[DFT (PBEsol)] MgZnSiO4 [Imma], uniaxial strain ε = +1.2% along [001]: elastic strain energy = 0.852 meV atom⁻¹, longitudinal stress in uniaxial tension (+) or compression (−) = 2.546 GPa
[SevenNet-0+D3(BJ) (machine-learned potential)] Bi4Sb2Te9 [C2/m], -4.5% uniaxial strain along [010]: elastic strain energy = 6.410 meV atom⁻¹, longitudinal stress in uniaxial tension (+) or compression (−) = -1.397 GPa
[rev-vdW-DF2] WMoS4, sheet, -1.5% biaxial strain in its plane: elastic strain energy = 7.452 meV atom⁻¹, average in-plane stress σ2D (+ tensile, − compressive) = -2.819 N/m
[PET-OMAD-S+D3(BJ) (machine-learned potential)] alpha-Li3N, biaxially strained by +1% in the (0001) plane: elastic strain energy = 0.959 meV atom⁻¹, mean biaxial stress (tension positive) = 1.567 GPa
[Stillinger-Weber (force field)] Cd6SSe2Te3 [Cm], (001) in-plane biaxial strain of -2.25%, no out-of-plane cell relaxation: elastic strain energy = 10.76 meV atom⁻¹, mean biaxial stress (tension positive) = -2.619 GPa
[DFT (PBEsol)] BaSr2Sn3O9 [P4/mmm], ε = +2.4% along [110], all other strain components zero: elastic strain energy = 6.101 meV atom⁻¹, longitudinal stress in uniaxial tension (+) or compression (−) = 6.214 GPa
[PET-OMAD-S (machine-learned potential)] InGaNAs [P3m1], ε = +2.4% along [0001], all other strain components zero: elastic strain energy = 5.671 meV atom⁻¹, longitudinal stress in uniaxial tension (+) or compression (−) = 3.832 GPa
[AM05] CdHgIn2Al2O8 [Pm], -0.8% biaxial strain in the (001) plane: elastic strain energy = 1.091 meV atom⁻¹, mean biaxial stress (tension positive) = -1.767 GPa
[rigid-ion Morse (force field)] ordered Mg0.5Zn0.5O [P3m1], biaxially strained by +3% in the (0001) plane (remark: doubtful: it relaxed to a cell whose proportions differ from the given one's by over 8%): elastic strain energy = -4.791 meV atom⁻¹, mean biaxial stress (tension positive) = -11.06 GPa
[PBE+D3(BJ)] HfZrS4 [P-3m1], +4.5% biaxial strain in the (0001) plane, other dimensions held: elastic strain energy = 41.64 meV atom⁻¹, mean biaxial stress (tension positive) = 6.368 GPa
[DFT-LDA] Mo3InTe3 [P63/m], biaxially strained by +1.5% in the (0001) plane: elastic strain energy = 2.165 meV atom⁻¹, mean biaxial stress (tension positive) = 0.945 GPa
[PET-MAD-S 1.6 (machine-learned potential)] NbW2CN2 [Cm], biaxially strained by -0.75% in the (001) plane: elastic strain energy = 2.056 meV atom⁻¹, mean biaxial stress (tension positive) = -4.115 GPa
[DFT (PBEsol)] LuScSi2O7 [C2], +3.6% biaxial strain in the (100) plane: elastic strain energy = 20.84 meV atom⁻¹, mean biaxial stress (tension positive) = 7.748 GPa
[EAM (force field)] Fe3Ni2 [P4/mmm], +0.75% biaxial strain in the (100) plane: elastic strain energy = 1.065 meV atom⁻¹, mean biaxial stress (tension positive) = 1.985 GPa
[DFT (PBEsol)] ordered Sn0.5Ge1.5SiN4 [Pm], uniaxial strain ε = -0.5% along [100]: elastic strain energy = 0.194 meV atom⁻¹, longitudinal stress in uniaxial tension (+) or compression (−) = -0.877 GPa
[MACE-MPA-0 (machine-learned potential)] TiNbO4 [I-4m2], sheared by +3.38% between the [100] and [001] axes: elastic strain energy = 1.663 meV atom⁻¹, τ_shear = 1.306 GPa
[r2SCAN+D3(BJ)] Al2PAs [P3m1], +1.2% biaxial strain in the (0001) plane: elastic strain energy = 3.678 meV atom⁻¹, mean biaxial stress (tension positive) = 2.247 GPa
[GFN1-xTB (tight binding)] Sn7Ge [P-43m], +1.5% biaxial strain in the (110) plane, other dimensions held: elastic strain energy = 6.317 meV atom⁻¹, mean biaxial stress (tension positive) = 1.937 GPa
[Stillinger-Weber (force field)] ordered CdSe0.5Te0.5 [R3m], biaxially strained by +1.5% in the (0001) plane: elastic strain energy = 3.873 meV atom⁻¹, mean biaxial stress (tension positive) = 1.354 GPa
[PET-MAD-S 1.6 (machine-learned potential)] AlCu [R-3m], biaxially strained by +2.4% in the (10-10) plane: elastic strain energy = 8.847 meV atom⁻¹, mean biaxial stress (tension positive) = 4.302 GPa
[CHGNet 0.3.0 (machine-learned potential)] Na2WO4 [Fd-3m], uniaxial strain ε = -3% along [111]: elastic strain energy = 1.895 meV atom⁻¹, longitudinal stress in uniaxial tension (+) or compression (−) = -1.360 GPa
[DFT (PBE)] Ga5AlP3As3 [Pm], biaxially strained by +3.6% in the (010) plane: elastic strain energy = 25.36 meV atom⁻¹, mean biaxial stress (tension positive) = 4.978 GPa
[DFT (PBE)] GeSi5N8 [Pm], -1.5% biaxial strain in the (001) plane (remark: doubtful): elastic strain energy = 6.920 meV atom⁻¹
[MACE-MPA-0 (machine-learned potential)] ordered In0.5Ga0.5P0.75As0.25 [R3m], uniaxial strain ε = -1.5% along [0001]: elastic strain energy = 1.854 meV atom⁻¹, longitudinal stress in uniaxial tension (+) or compression (−) = -1.595 GPa